* vanadium antimonate (VSbO4) (I4_1md, #109): DFT-r2SCAN magnetic moment 0.33 μB per atom
* Ta3SIBr6 (P3m1, #156): r2SCAN+rVV10 m_e* (DOS) 6.4 m₀, conduction band effective density of states N_c at 300 K 4e+20 cm^-3, energy separation between the two lowest conduction bands 0.94 eV, hole mass 6.4 m₀, hole density-of-states effective mass 11 m₀, effective density of states in the valence band at 300 K 9.8e+20 cm^-3
* CaMgBiI (R-3m): r2SCAN+rVV10 ab-plane hole mass 0.55 m₀
* Mn2FeF6 (P4_2/mnm, #136): r2SCAN+U magnetic moment 0.00 μB per atom
* ZrTi2AgC (P4/mmm, #123): DFT-r2SCAN Zr 4d orbital occupancy per atom 3.1, band center ε_4d − E_F of occupied Zr states -2.21 eV, Ti 3d orbital occupancy per atom 2.8, band center ε_3d − E_F of occupied Ti states -1.75 eV, Ag 4d orbital occupancy per atom 9.7, band center ε_4d − E_F of occupied Ag states -4.95 eV
* Na2InUCl8 (P2/m, #10): r2SCAN+U formation enthalpy -1.88 eV per atom
* La3Pt4Al2 (C2/m): DFT-r2SCAN mean atoms-in-molecules (AIM) charge on La 1.52 e, mean atoms-in-molecules (AIM) charge on Pt -1.93 e, mean atoms-in-molecules (AIM) charge on Al 1.58 e
* CaMgAuAl (Cmc2_1, #36): DFT-r2SCAN d_NN(Au–Al) 2.66 Å, d_NN(Mg–Au) 2.70 Å, d_NN(Ca–Au) 2.97 Å
* divanadium hydride (V2H) (I4_1/amd, #141): DFT-r2SCAN plasma frequency ω_p 5.11 eV, rms electron group velocity at E_F 3.67 ×10⁵ m/s, resistivity–mean free path product (ρλ) 7.77 ×10⁻¹⁶ Ω m², smallest principal plasma frequency 4.39 eV, maximum plasma energy ħω_p 5.44 eV, resistivity–mean free path product along the best axis 6.97 ×10⁻¹⁶ Ω m²
* BaNi2P4 (Immm): DFT-r2SCAN interband ε_2 at 3 eV 9.8, interband ε_2 at 5 eV 6.7
* Zr3Al3C5 (P6_3/mmc, #194): DFT-r2SCAN mean atoms-in-molecules (AIM) charge on Zr 1.97 e, mean atoms-in-molecules (AIM) charge on Al 2.37 e, mean atoms-in-molecules (AIM) charge on C -2.60 e
* Cs3MoSe3 (C2/m, #12): r2SCAN+rVV10 effective electron mass at 9° to the ab-plane normal 1.5 m₀, electron effective mass along b 2.8 m₀, electron effective mass at 9° from the a axis 3.4 m₀